Simulation summary

When Sc2Ni3Ge2 (space group Cm) is calculated with BEEF-vdW, the calculated bandgap energy is 0.00 eV.